hybrid DFT (HSE06) run on AgCd₂InS₄ (space group I4̄2m), on the lattice of AgZn2InS4 finished: calculated smallest direct gap = 2.043 eV
MS2 run on MgTiGa₂ (space group P4/mmm) finished: energy of formation = -0.4 eV/atom